Simulation summary

CaMgSn2As4 [I-4] by r²SCAN+rVV10 => phonon thermal conductivity κph in the direction where it is highest, from the Boltzmann equation with r2SCAN at room temperature 1.86 W/m-K
ZnGa4As4S [R3m] by r²SCAN => phonon thermal conductivity κph in the direction where it is highest, from the Boltzmann equation with r2SCAN at room temperature 22.29 W/m-K
Ca5Sb2Te2 [Cmce] by r²SCAN => phonon thermal conductivity κph in the direction where it is highest, from the Boltzmann equation with r2SCAN at room temperature 1.00 W/m-K
Ag2CdGeS4 [Pna21] by r²SCAN => phonon thermal conductivity κph in the direction where it is highest, from the Boltzmann equation with r2SCAN at room temperature 0.53 W/m-K, mean κ_lat at room temperature with no phonon–isotope scattering (r2SCAN phonon BTE) 0.49 W/m-K, four-phonon scattering rate of heat-carrying phonons normalized to their total rate at room temperature (Boltzmann equation, r2SCAN functional) 26.2 %, thermal-conductivity-weighted median phonon mean free path at room temperature from r2SCAN BTE calculations 26.9 nm, lattice contribution to the thermal conductivity along a at room temperature (Boltzmann transport, r2SCAN functional) 0.45 W/m-K, κ_lat,b (300 K, BTE, r2SCAN) 0.49 W/m-K
ordered Mg0.5Hg0.5Te [I-42d], temperature: 300 by r²SCAN => phonon thermal conductivity κph in the direction where it is highest, from the Boltzmann equation with r2SCAN at room temperature 0.82 W/m-K, mean κ_lat at room temperature with no phonon–isotope scattering (r2SCAN phonon BTE) 0.81 W/m-K, four-phonon scattering rate of heat-carrying phonons normalized to their total rate at room temperature (Boltzmann equation, r2SCAN functional) 30.1 %, thermal-conductivity-weighted median phonon mean free path at room temperature from r2SCAN BTE calculations 53.5 nm, lattice contribution to the thermal conductivity along a at room temperature (Boltzmann transport, r2SCAN functional) 0.80 W/m-K, κ_lat,b (300 K, BTE, r2SCAN) 0.80 W/m-K
Li2PtO2 [Immm] by r²SCAN => phonon thermal conductivity κph in the direction where it is highest, from the Boltzmann equation with r2SCAN at room temperature 26.48 W/m-K
Ag2BeSnTe4 [I-4], temperature: 300 by r²SCAN+rVV10 => phonon thermal conductivity κph in the direction where it is highest, from the Boltzmann equation with r2SCAN at room temperature 1.72 W/m-K, mean κ_lat at room temperature with no phonon–isotope scattering (r2SCAN phonon BTE) 1.66 W/m-K, four-phonon scattering rate of heat-carrying phonons normalized to their total rate at room temperature (Boltzmann equation, r2SCAN functional) 24.3 %, thermal-conductivity-weighted median phonon mean free path at room temperature from r2SCAN BTE calculations 64.9 nm, lattice contribution to the thermal conductivity along a at room temperature (Boltzmann transport, r2SCAN functional) 1.72 W/m-K, κ_lat,b (300 K, BTE, r2SCAN) 1.72 W/m-K
Sr4GeI4 [C2/m] by r²SCAN+rVV10 => phonon thermal conductivity κph in the direction where it is highest, from the Boltzmann equation with r2SCAN at room temperature 1.57 W/m-K
Ca2ZrTiGe2O10 [P-1] by r²SCAN => phonon thermal conductivity κph in the direction where it is highest, from the Boltzmann equation with r2SCAN at room temperature 3.85 W/m-K
MgCdGe2P4 [I-4] by r²SCAN+rVV10 => phonon thermal conductivity κph in the direction where it is highest, from the Boltzmann equation with r2SCAN at room temperature 13.88 W/m-K
antifluorite magnesium germanide [Fm-3m] by r²SCAN => phonon thermal conductivity κph in the direction where it is highest, from the Boltzmann equation with r2SCAN at room temperature 10.14 W/m-K
ordered MgSe0.2S0.8 [I4/mmm] by r²SCAN => phonon thermal conductivity κph in the direction where it is highest, from the Boltzmann equation with r2SCAN at room temperature 8.48 W/m-K
Bi2OS2 [P4/nmm] by r²SCAN+rVV10 => phonon thermal conductivity κph in the direction where it is highest, from the Boltzmann equation with r2SCAN at room temperature 3.89 W/m-K
RbTlTiO3 [Cmcm] by r²SCAN+rVV10 => phonon thermal conductivity κph in the direction where it is highest, from the Boltzmann equation with r2SCAN at room temperature 2.88 W/m-K
Ga4GeSb2Se [I-42m] by r²SCAN+rVV10 => phonon thermal conductivity κph in the direction where it is highest, from the Boltzmann equation with r2SCAN at room temperature 10.28 W/m-K
AuInSe2 [I-42m] by r²SCAN => phonon thermal conductivity κph in the direction where it is highest, from the Boltzmann equation with r2SCAN at room temperature 3.37 W/m-K